DFT results

DFT (PBE) run on silicon nitride (Si3N4), (0001) slab, about 7 Å thick, with Sb for the outermost N finished: ionization energy = 5.2 eV
DFT (PBEsol) run on MgPbSSe in R3m, #160 finished: bulk modulus = 63 GPa